ScGa6InN8 (#111) by GFN1-xTB (tight binding) → shear modulus (VRH average) 43.87 GPa, E_VRH 115.0 GPa, elastic constant C11 144.8 GPa, elastic constant C12 79.19 GPa, elastic constant C13 80.62 GPa, elastic constant C33 138.4 GPa
Ga4ZnMgO8 (#216), biaxial ε∥ = +1.2%, (110) plane by DFT-PBE → volume 11.0 Å³/atom